Q: What does rMGGAC give for a neutral arsenic vacancy (VAs) (next to 6 Ir and 3 Zr) in ZrIrAs (space group No. 157) (27-atom cell)?
A: The density of states within about 0.4 eV of the Fermi level is 0.402 states/eV per atom.

Task: estimate the PBEsol result for a neutral carbon vacancy (VC) (next to 3 Si and 1 Sn) in ordered SnSi$_{2.5}$Ge$_{2.5}$C (space group No. 1) (28-atom cell).
Answer: density of states within about 0.4 eV of the Fermi level 0.221 states/eV per atom

Task: estimate the HISS result for neutral antisite platinum on the yttrium sublattice (PtY) (next to 5 Ga and 2 Pt) in Y$_{4}$PtGa$_{3}$ (space group No. 8) (32-atom cell).
Answer: density of states within about 0.4 eV of the Fermi level 0.501 states/eV per atom

Task: estimate the HSE06 result for neutral antisite silver on the gold sublattice (AgAu) in CaYAuAg (space group No. 216) (32-atom cell).
Answer: density of states within about 0.4 eV of the Fermi level 0.560 states/eV per atom